Calculated properties

formula  space group  method  E_f [eV per atom]
Ga₃Ti₂Hf  P3̄m1  PET-OMat-S (machine-learned potential)  -0.29
Al₅In₂P₄As₃  R3m  hybrid DFT (HSE06)  -0.55
Pd₆GeSi₂  P6̄  DFT-PBEsol  -0.72
Cd₂Ca₂SiGe  Imma  DFT-PBEsol  -0.42